DFT results

DFT-r2SCAN run on InGa2AlS6 (C2/c), neutral In-on-Al antisite, 40-atom cell finished: avg. 1NN radial relaxation around the defect (+ outward, − inward) = 0.147 Å, maximum atomic displacement in the host lattice = 0.184 Å
DFT-r2SCAN run on cubic GaNiTa (F-43m, #216), neutral Ta_Ga defect, 24-atom cell finished: avg. 1NN radial relaxation around the defect (+ outward, − inward) = 0.012 Å, maximum atomic displacement in the host lattice = 0.043 Å
DFT-r2SCAN run on rhombohedral TaBiBa2O6, neutral Bi_Ta defect, 40-atom cell finished: avg. 1NN radial relaxation around the defect (+ outward, − inward) = 0.118 Å, maximum atomic displacement in the host lattice = 0.134 Å
DFT-r2SCAN run on tetragonal PtRh2MgB (P4/mmm, #123), neutral Rh_Mg defect, 30-atom cell finished: avg. 1NN radial relaxation around the defect (+ outward, − inward) = -0.068 Å, maximum atomic displacement in the host lattice = 0.208 Å